DFT (r2SCAN) predicts that FeGa (Cmcm) (remark: not the ground state) has a density of states within about 0.2 eV of the Fermi energy of 0.419 states/eV per atom, an average vF of 4.895 10⁵ m/s, a DOS spin polarization near EF of -37.02 % and a largest single-site spin moment (m_max) of 2.536 μB.

DFT (r2SCAN) gives AlO3Sc (P21/m) a smallest first-neighbour distance of oxygen of 1.755 Å and a maximum first-shell O–neighbour separation r_max of 2.175 Å.

DFT (r2SCAN) gives Be2N2Sr (I4/mcm) a calculated minimum direct band gap of 2.439 eV.

EAM (force field) predicts that Ag4Al (Immm) has a volume of 17 Å³ per atom.